First-principles data

PET-OMat-S (machine-learned potential) run on MoNi8V (P4/m), uniaxial strain ∥ [100]: +0.8% finished: strain energy = 0.365 meV/atom, uniaxial normal stress (compression negative) = 1.311 GPa
DFT-PBEsol run on CsGaO2 (Fd-3m) finished: computed smallest valence-to-conduction band gap at the same k-point = 3.037 eV
HSEsol run on PPbPd5 (P4/mmm) finished: computed band gap = 0.00 eV
WC run on Ag2BiGaSe4 (P1), P1 order finished: DOS within ~0.4 eV of EF = 0.198 states/eV per atom
N12-SX run on Ni2PtTi (P4/mmm) finished: computed band gap = 0.00 eV
DFT-PBEsol run on pre-perovskite O3PbTi, external pressure of 20 GPa finished: computed band gap = 1.35 eV
DFT (r2SCAN) run on Al4Fe3Ru (P4/mmm) (remark: doubtful: it relaxed to a cell whose proportions differ from the given one's by over 8%) finished: DOS within ~0.2 eV of EF = 0.621 states/eV per atom, DOS spin polarization near EF = -59.18 %, highest spin magnetic moment among all atomic sites = 2.173 Bohr magnetons
DFT (r2SCAN) run on CGaTi2 (R3m), uniaxial strain ∥ [1-100]: +1% finished: lattice constant a = 3.081 angstrom, lattice parameter c = 20.15 angstrom, ρ = 5.369 g/cm³, avg. NN distance rNN = 2.285 angstrom, shortest bond length from Ti to its first coordination sphere = 2.091 angstrom, distance from Ti to its farthest first-shell neighbor = 2.132 angstrom
DFT-PBEsol run on Mg2Ni3Si (R-3m) finished: cell volume per atom = 12.9 Å3/atom
SevenNet-0 (machine-learned potential) run on TaFe2B4 (Immm) finished: cell volume per atom = 8.8 Å3/atom
DFT-PBEsol run on Ag2Mn2NiO6 (R3), external pressure of 6 GPa finished: net magnetization = 0.18 μ_B/atom
MACE-MPA-0 (machine-learned potential) run on CeFeO3 (R-3c) (remark: without LO-TO splitting) finished: ω_max(Γ) = 518 1/cm
r²SCAN+rVV10 run on Sr2Ca2Sb2Se (I4/mmm) finished: computed smallest valence-to-conduction band gap at the same k-point = 1.411 eV
hybrid DFT (HSE06) run on InO4ScZn (R3m) finished: computed band gap = 3.42 eV
vdW-DF3-opt2 run on In3GaAl6As6Sb4 (C2), +2% uniaxial strain along [100] finished: computed smallest valence-to-conduction band gap at the same k-point = 0.493 eV
PET-OMat-S (machine-learned potential) run on FeNO4 (C2) finished: G_VRH = 18.73 GPa, E_VRH = 48.55 GPa, Γ-point frequency of the computational cell's topmost phonon branch = 944.9 1/cm, ν (Hill average) = 0.296, longitudinal acoustic velocity (polycrystalline average) = 4.685 km/s, transverse elastic wave velocity in the polycrystal = 2.521 km/s
DFT-PBEsol run on CdPb3S4 (R-3m) finished: ρ = 7.436 g/cm³, avg. NN distance rNN = 2.863 angstrom, lattice constant a = 4.085 angstrom, lattice parameter c = 39.96 angstrom, average distance from the S site to its 6 nearest neighbors = 2.890 angstrom
vdW-DF3-opt2 run on CsF5Pb2 (I4/mmm) finished: bulk modulus B = 32 GPa
DFT-PBEsol run on Co3GeSi (Cmcm), -2.4% biaxial (001) strain at constant perpendicular cell length finished: DOS within ~0.2 eV of EF = 0.546 states/eV per atom, DOS spin polarization near EF = -4.46 %, highest spin magnetic moment among all atomic sites = 0.575 Bohr magnetons, average in-plane stress (tensile positive) = -12.32 GPa
rMS-RPBEl run on Mo3O8Sr2 (C2/m) finished: DOS within ~0.4 eV of EF = 0.169 states/eV per atom
PBEsol+SOC run on AlCoRu (P3m1) finished: net magnetization = 0.47 μ_B/atom
HSE03 run on AgGe2Hf (P4/nmm) finished: computed band gap = 0.00 eV
HSE03 run on L12 Cu3Ag (Pm-3m) finished: cell volume per atom = 13.5 Å3/atom
DFT (r2SCAN) run on Ca2IrNi3P4 (P-4m2), at 4 GPa finished: lattice constant a = 3.927 angstrom, lattice parameter c = 9.273 angstrom, ρ = 6.646 g/cm³, avg. NN distance rNN = 2.409 angstrom, shortest bond length from P to its first coordination sphere = 2.239 angstrom, distance from P to its farthest first-shell neighbor = 2.358 angstrom
PET-MAD-S 1.6 (machine-learned potential) run on Ga3InPSb3 (Amm2), biaxial ε∥ = -1.5%, (100) plane finished: strain energy = 4.271 meV/atom, average in-plane stress (tensile positive) = -1.686 GPa
DFT (r2SCAN) run on CoCuNb2 (I4/mmm) finished: formation energy per atom = 0.09 eV/atom
MS-PBEl run on Hg4SeTe4Zn (Cm) (remark: doubtful: it includes the strain energy of another functional's geometry) finished: formation energy per atom = -0.26 eV/atom
DFT (r2SCAN) run on Ag5Zn3 (Cmmm), fixed Pt5Zn3 cell finished: DOS within ~0.2 eV of EF = 0.254 states/eV per atom
WC run on Ta3Ru2CN4 (P3m1) finished: cell volume per atom = 10.6 Å3/atom
DFT (LDA) run on AsC2Hf4Mg (P-6m2), uniaxial strain ∥ [0001]: +0.8% finished: DOS within ~0.2 eV of EF = 0.623 states/eV per atom
DFT (r2SCAN) run on LiNaNb2S4 (P-3m1) finished: computed smallest valence-to-conduction band gap at the same k-point = 1.648 eV
OFR2 run on Ga2Ir3Ti5 (P3m1) (remark: doubtful: it includes the strain energy of another functional's geometry) finished: formation energy per atom = -0.35 eV/atom